lutetium sulfide (R3̄) / HSE06 / theoretical minimum vertical band gap: 3.727 eV